compound, space group, method, result
FeGaGe, F-43m, PBEsol, average DOS within approximately ±0.2 eV of the Fermi level 0.836 states/eV per atom; average electron speed at the Fermi level 4.256 10⁵ m/s; Hill shear modulus 41.62 GPa; Young's modulus E in the Hill approximation 113.6 GPa; single-crystal elastic constant C11 185.7 GPa; single-crystal elastic constant C12 116.6 GPa
SnNbTi2, Cmcm, PET-OMat-S (machine-learned potential), volume per atom 18.2 A^3/atom